DFT results

Calculations on Y2Co2In (P4/mbm) with PET-OMat-S (machine-learned potential) yield a bulk modulus of 77 GPa.
With MS0, we obtain for neutral interstitial selenium in bismuth selenide (Bi2Se3) (R-3c) (supercell of 30 atoms) a calculated largest eigenvalue gap in the neighborhood of the Fermi level of 0.781 eV and a calculated highest occupied to lowest unoccupied eigenvalue gap of 0.781 eV. Measurements on undoped Bi2Se3 (phase not stated) find a band gap of 0.3 eV (direct).
With optPBE-vdW, we obtain for PdNi7 (Fm-3m) a N(E) within ~0.4 eV of E_F of 1.515 states/eV per atom and a largest single-site spin moment (m_max) of 0.678 μB.
Calculations on a neutral Sc vacancy in Sc3MnAl3Si2 (P31m) (27-atom cell, from the pure elements) with r2SCAN (remark: not the ground state) yield a formation energy of 2.95 eV.
With MACE-MPA-0 (machine-learned potential), we obtain for a neutral hafnium-on-titanium antisite in HfTiFe2Ir2Ga2 (P-4m2) (32-atom supercell, referenced to the pure elements) a formation energy of 0.16 eV.
Calculations on the (010) face of Mg4La2PtPd (Amm2) (d_slab = 6.4 Å) with WC yield a N(E) within ~0.2 eV of E_F of 0.725 states/eV per atom.
Calculations on a neutral Al-on-Ag antisite (next to 2 Ag, 6 Al and 4 Co) in Co3Ag2Al3 (C2) (32-atom cell, from the pure elements) with r2SCAN+rVV10 (remark: doubtful: it includes the strain energy of another functional's geometry) yield a formation energy of -0.49 eV.
Calculations on MnCuGa (P6_3/mmc) with LDA yield a calculated VBM–CBM gap of 0.00 eV.